DFT results

| Formula | System | Functional | Remark | Base-10 logarithm of the equilibrium fractional coverage of the intact adsorbate at 250 °C, without reactions |
|---|---|---|---|---|
| bare TiN(100) | (ethylcyclopentadienyl)(pyrrolyl)ruthenium adsorbed on a full inhibitor layer of acetylacetone (enol) (bound by Hacac → C5H7O2* + ½ H2; 3.4 per nm²), less one molecule per cell,, 1.78 nm² cell, gas at 10 Pa | transition-state theory on r2SCAN+rVV10 | not checked against measurements; with estimated vibrations | -8.3 |
| methylated amorphous SiO2 with 2.8 × 10¹⁴ Si-CH3/cm² and 1.4 × 10¹⁴ OH/cm² (SiOCH model) | bis(cyclopentadienyl)nickel adsorbed on a full inhibitor layer of (dimethylamino)trimethylsilane (bound by SiMe3(NMe2) + H* → SiC3H9* + C2H7N; 0.7 per nm²), 1.45 nm² cell, gas at 10 Pa | transition-state theory on rev-vdW-DF2//r2SCAN+rVV10 | not checked against measurements; one patch of a glass that a learned potential made; the slab may have a lower form; with estimated vibrations | -7.9 |